Computed values

Formula  Symmetry  System  Theory  Remark  Strain energy Es [meV per atom]  Average in-plane stress (σxx + σyy)/2 (tensile > 0) [GPa]
trigonal AsIn3Sb2  P3m1  biaxially strained by +1.5% in the (0001) plane, cell otherwise fixed  SevenNet-0 (machine-learned potential)  -  3.982  1.208
orthorhombic ordered W0.5Mo0.5  Cmmm  biaxially strained by +2% in the (010) plane, cell otherwise fixed  EAM (force field)  -  25.60  12.36
BaTiO3  Amm2  +2% biaxial strain in the (010) plane, other dimensions held  rigid-ion Morse (force field)  doubtful  12.09  7.186
tetragonal AlH4Na  -  (001) plane strained biaxially by -1.5%  DFT (PBE)  -  0.929  -0.731